First-principles data

WC run on ZnLi2SiS4 [I-42m] finished: ΔHf = -1.01 eV/atom